When the (11-20) surface of SrAu2AgZn2 (space group P-3m1) (8.9 Å film) is calculated with DFT-r2SCAN, the specific surface energy is 0.90 J m⁻². We ran DFT (LDA) on SrPtZn (space group P-62m, hexagonal) and found that its DOS within ~0.2 eV of E<sub>F</sub> is 0.269 states/eV per atom, its shear modulus (VRH average) is 34.46 GPa, its Young's modulus (Voigt–Reuss–Hill average) is 90.46 GPa, its elastic tensor component C<sub>11</sub> is 106.0 GPa, its elastic tensor component C<sub>12</sub> is 54.55 GPa and its elastic tensor component C<sub>13</sub> is 69.15 GPa. When Sn substituting for Y in M'-YTaO4 (space group P2/c) (1 in 4) is calculated with DFT-r2SCAN, the total spin moment per cell is 1 Bohr magnetons and the largest local spin magnetic moment μ<sub>spin</sub> is 0.242 Bohr magnetons. When YNi<sub>4</sub>GaAl<sub>2</sub> (space group R-3m, rhombohedral) is calculated with DFT-r2SCAN, the unit-cell edge length a is 4.023 Å and the unit cell dimension c is 24.50 Å. We ran DFT-r2SCAN on HgZnSSe(11-20) (space group R3m, rhombohedral) (6.0 Å film) and found that its specific surface energy is 0.26 J m⁻². When LaYAgAl (space group P4mm, tetragonal) is calculated with DFT (LDA), the DOS within ~0.4 eV of E<sub>F</sub> is 0.738 states/eV per atom. We ran optPBE-vdW on BiTeS(110) (space group C2/m, monoclinic) (12.3 Å film) and found that its specific surface energy is 0.38 J m⁻². When Cu<sub>3</sub>AgAl<sub>4</sub>O<sub>8</sub> (space group R-3m, rhombohedral) is calculated with DFT-r2SCAN, the mean atomic volume is 10.2 Å3/atom. We ran DFT-PBEsol on a neutral Pd-on-Cu antisite (next to 1 As, 5 Cu and 8 Pd) in Pd4Cu3As (space group I4/mmm) (32-atom cell) and found that its DOS within ~0.4 eV of E<sub>F</sub> is 0.431 states/eV per atom. We ran M06 on Si<sub>11</sub>C (space group Pmm2, orthorhombic) (remark: doubtful) and found that its calculated largest spacing between adjacent energy levels near the Fermi level is 0.528 eV and its calculated E<sub>LUMO</sub> − E<sub>HOMO</sub> is 0.528 eV. We ran OFR2 on TaTi<sub>2</sub>C<sub>3</sub> (space group P-3m1, trigonal) and found that its calculated electronic band gap is 0.00 eV. When La<sub>6</sub>RhCo<sub>2</sub>(11-20) (space group P-31m, trigonal) (3.5 Å film) is calculated with DFT-HSE06, the calculated electronic band gap is 0.00 eV. When ordered Ta<sub>0.6</sub>Nb<sub>0.4</sub>C(001) (space group Immm, orthorhombic) (15.7 Å film) is calculated with DFT-r2SCAN, the nearest-neighbor distance averaged over all atoms is 2.186 Å, the film thickness (nucleus to nucleus) is 14.24 Å and the min. internuclear distance is 2.089 Å. We ran DFT-HSE06 on ordered Mg<sub>0.25</sub>Cd<sub>0.75</sub>S (space group P-43m, cubic) and found that its bulk elastic modulus is 59 GPa. When Ag<sub>3</sub>MnF<sub>7</sub> (space group Cm, monoclinic) is calculated with DFT-PBEsol (remark: without LO-TO splitting), the top zone-centre optical mode is 580 cm^-1. When Ta<sub>5</sub>Mo<sub>2</sub>(001) (space group C2/m, monoclinic) (14.3 Å film) is calculated with DFT-PBEsol, the work function φ is 3.84 eV. When a (110) film of La2AsSb (about 9 Å thick ({100} on the underlying cubic axes), with Sc for the outermost La) is calculated with DFT-r2SCAN, the work function φ is 4.60 eV. When monoclinic TiMoW4PtAl (space group Pm, monoclinic) is calculated with r2SCAN-L, the DOS within ~0.4 eV of E<sub>F</sub> is 0.898 states/eV per atom and the formation energy referenced to the Pmm2 phases of TiMo<sub>5</sub>PtAl and TiW<sub>5</sub>PtAl is 0.464 meV atom⁻¹. We ran r2SCAN+D3(BJ)-ATM on Al-site Ge in Li<sub>5</sub>AlS<sub>4</sub> (space group P2<sub>1</sub>/m, monoclinic) (1 in 4) and found that its substitution energy is 3.56 eV. When vanadium-site Nb in Ta<sub>2</sub>V<sub>3</sub>Mo (space group R-3m, rhombohedral) (1 in 12) is calculated with DFT-HSE06 (remark: doubtful: the average over energy may be far from the value at the Fermi level itself, and can even change the other way), the DOS within ~0.4 eV of E<sub>F</sub> is 0.410 states/eV per atom. When the (100) surface of ZrGa2Al (space group I-4m2) (5.8 Å film) is calculated with MS-B86bl (remark: doubtful: it includes the strain energy of another functional's geometry), the specific surface energy is 1.68 J m⁻². We ran DFT-PBEsol on Ca<sub>3</sub>LaPt<sub>2</sub>Si<sub>2</sub> (space group Pm, monoclinic) and found that its v<sub>L</sub> (polycrystal) is 3.768 km/s, its polycrystalline transverse sound velocity is 1.849 km/s and its Debye temperature Θ<sub>D</sub> from the average sound velocity is 214.3 K. When Cu-site Pd (next to 4 Al and 8 Cu) in Cu<sub>5</sub>Al<sub>4</sub> (space group I4/mmm, tetragonal) (1 in 15) is calculated with optB88-vdW, the DOS within ~0.4 eV of E<sub>F</sub> is 0.268 states/eV per atom. We ran DFT-r2SCAN on Ni-site Mg in MnNiN<sub>2</sub> (space group I-42d, tetragonal) (1 in 8) and found that its unit-cell edge length a is 4.310 Å, its unit cell dimension c is 8.425 Å, its mean distance between the dopant and its 4 nearest neighbours is 2.024 Å and its volumetric strain based on volume per atom is 1.552 %.